Computed values

compound & space group & theory & result & experiment \\
\hline
K2NaMoF6 & Fm-3m & r2SCAN+U & density 3.36 g/cm³; energy above competing phases 8 meV/atom & density = 3.2 g/cm³ (elpasolite, powder) \\
CoF3 & C2/c & a study of an altermagnet's splitting in HSE06 (with r2SCAN+U's k-mesh correction) & mean altermagnetic splitting in HSE06 0.049 eV & - \\